DFT results

1. Y₂CI₂ (P3̄m1, No. 164), temperature: 300, bands: hse06, carriers: electrons, doping: 19: strained cells' stresses (r2SCAN+rVV10) longitudinal modulus, as AMSET was given it 70 GPa
2. NbKN₂ (I4̄2d, No. 122), temperature: 300, bands: hse06, carriers: holes, doping: 19: strained cells' stresses (r2SCAN) longitudinal modulus, as AMSET was given it 96 GPa
3. BPN₂ (Pmn2₁, No. 31), temperature: 300, bands: hse06, carriers: holes, doping: 19: strained cells' stresses (r2SCAN) longitudinal modulus, as AMSET was given it 402 GPa
4. tetragonal perovskite TiPbO₃, temperature: 300, bands: hse06, carriers: holes, doping: 19: strained cells' stresses (r2SCAN) longitudinal modulus, as AMSET was given it 131 GPa
5. ordered GeAs₀.₅P₁.₅ (Pnma, No. 62), temperature: 300, bands: hse06, carriers: holes, doping: 19: strained cells' stresses (r2SCAN) longitudinal modulus, as AMSET was given it 45 GPa
6. Pt₂TeBr₂ (I4̄m2, No. 119), temperature: 300, carriers: electrons, doping: 19: strained cells' stresses (r2SCAN+D4) longitudinal modulus, as AMSET was given it 45 GPa